First-principles data

1. GeSiO4 (No. 18): PBE formation energy -2.04 eV/atom
2. CsLuS2 (R-3m), (11-20) surface, 6.0 Å film: PBEsol ionization potential 3.53 eV
3. cadmium chloride (CdCl2), V_Cd[0] in a sheet, 36-atom simulation cell: HSEsol ionization potential 8.84 eV
4. Hf2CrN3 (P-3m1), (10-10) surface, 5.5 Å film: PBE E_surf 2.30 J m⁻²
5. WMo2CrN4 (tungsten molybdenum chromium nitride) (No. 164), (11-20) surface, thickness t = 7.0 Å: r²SCAN (remark: doubtful) E_vac − EF 4.31 eV
6. MnNi4 (I4/mmm), (110) surface, 3.4 Å film: MEAM (force field) E_surf 1.87 J m⁻²
7. Mg5PbTeSSe4 (No. 8): PBEsol average electron effective mass 0.44 m_0
8. rutile tin dioxide, (001) surface, thickness t = 4.9 Å: LDA ionization potential 6.32 eV; vs experimental value: SnO2 (P42/mnm): ionisation energy 7.9 eV
9. AlGaN2 (aluminum gallium nitride) (No. 8): PBEsol formation energy -1.02 eV/atom
10. AlBN2 (Cm), (010) surface, 5.4 Å film: PBE conduction band minimum below the vacuum level 2.97 eV
11. Sn3GeTe4 (No. 160): vdW-DF (remark: doubtful: it includes the strain energy of another functional's geometry) energy relative to the composition-weighted average of GeTe and SnTe in their R3m forms 0.723 meV atom⁻¹
12. WTiC2 (tungsten titanium carbide) (No. 166), (10-10) surface, thickness t = 5.3 Å: r²SCAN density of states N(E) averaged over approximately EF ± 0.2 eV 0.415 states/eV per atom
13. LaNi2Ge2 (lanthanum nickel germanide) (No. 139), (100) surface, thickness t = 8.3 Å: r²SCAN E_vac − EF 3.94 eV
14. W4SSe7 (No. 8), two-dimensional crystal, 2 layers thick: HSE06@PBE calculated smallest valence-to-conduction band gap at the same k-point 1.835 eV
15. titanium dioxide (TiO2) (No. 62), (010) surface, thickness t = 7.5 Å: HSE06 calculated smallest valence-to-conduction band gap at the same k-point 4.831 eV; vs experimental value: bulk TiO2 (anatase, I41/amd): smallest direct gap 3.5 eV
16. BaSn5 intermetallic, (11-20) slab, approximately 8 Å thick, with Au on the outermost Sn sites: LDA (remark: doubtful) density of states N(E) averaged over approximately EF ± 0.2 eV 0.407 states/eV per atom
17. Tl3Pb intermetallic (No. 194), (0001) surface, thickness t = 8.4 Å: rev-vdW-DF2 calculated band gap 0.00 eV
18. Al2PSb (No. 115): PBE unit-cell parameter a 4.137 angstrom, cell length c 5.872 angstrom
19. Sr2MgIn3Ag2 (I4mm): PBEsol atomic volume 24.7 Å^3/atom
20. Sn2H, sheet, with Cl for the outermost H: HSEsol (remark: doubtful: the step to a band edge, which was taken from another method's bands, may not hold here) E_vac − EF 6.53 eV
21. AgO (I41/a), (001) surface, 6.9 Å film: PBEsol average nearest-neighbour interatomic distance 2.080 angstrom, geometric slab thickness excluding atomic radii 4.528 angstrom, shortest interatomic distance 2.002 angstrom
22. Zn3Si2GeN6 (No. 157), (10-10) surface, thickness t = 14.0 Å: PBE ionization potential 4.96 eV
23. MgCd3Zn4O8 (magnesium cadmium zinc oxide) (No. 166): PBEsol density ρ 7.105 g/cm³, average nearest-neighbour interatomic distance 2.179 angstrom, unit-cell parameter a 6.277 angstrom, cell length c 15.43 angstrom, average nearest-neighbor distance around Mg (CN = 6) 2.212 angstrom, average nearest-neighbor distance around Cd (CN = 6) 2.309 angstrom
24. Cd2Zn2TeSe2S (No. 3): Stillinger-Weber (force field) GH 30.95 GPa, polycrystalline Young's modulus (Hill) 79.68 GPa, ω_max(Γ) of the simulation cell 402.9 cm-1, energy relative to the composition-weighted average of Zn4TeSe2S and Cd4TeSe2S in their P-42m forms 13.29 meV atom⁻¹, Hill-averaged Poisson ratio 0.287, longitudinal acoustic velocity (polycrystalline average) 4.381 km/s